hybrid DFT (HSE06) gives Ca2ScAsO6 (space group No. 225) a theoretical band gap of 5.7 eV.
SCAN gives SnGeAs4Te8 (space group No. 12) a theoretical smallest direct gap of 0.215 eV.
PET-OMAD-S (machine-learned potential) gives Zr2Pd2InP (space group I-42d) an elastic constant C44 of 51.41 GPa, a Poisson's ratio (Hill average) of 0.340, a longitudinal speed of sound in a polycrystal of 5.017 km/s, a transverse speed of sound in a polycrystal of 2.472 km/s and an elastic Debye temperature of 307.9 K.
DFT (LDA) gives Ca2Ti2SnO8 (space group No. 12) (+3% strain along [001], no Poisson relaxation) (remark: doubtful) an electron effective mass of 2.10 m_e.
hybrid DFT (HSE06) predicts that AuAg2Te2 (space group No. 12) (-1.2% biaxial strain parallel to (010)) has a theoretical band gap of 0.0 eV.
DFT (LDA) predicts that W2Ru7Ir (space group No. 156) has a theoretical band gap of 0.0 eV.
SevenNet-0 (machine-learned potential) predicts that Zr4Ni (space group No. 139) has a bulk modulus of 103 GPa.
PET-OMAD-S+D3(BJ) (machine-learned potential) gives BeCd6S7 (space group No. 146) a lowest optical phonon at the zone centre (negative if imaginary) of 51.31 cm⁻¹.